Simulation summary

With r²SCAN, we obtain for AgF₆NiRb₂ (110) in #225 (8.9 Å thick layer) a theoretical band gap of 0.00 eV. Calculations on a (111) film of YbIn3 (about 8 Å thick, with Sn for the outermost In) with r²SCAN yield a theoretical band gap of 0.00 eV.